revTPSS gives rhombohedral Mg2S3Se2Zn3 (space group R3m) a calculated minimum direct band gap of 1.693 eV.

PBEsol predicts that L10 FeNi (space group P4/mmm) has a DOS near EF (about ±0.2 eV) of 0.636 states/eV per atom, a mean carrier speed at the Fermi energy of 4.566 10⁵ m/s, a spin polarization around the Fermi energy of -31.93 %, a Hill shear modulus of 101.2 GPa, a polycrystalline Young's modulus (Hill) of 260.6 GPa and an elastic stiffness c11 of 385.0 GPa.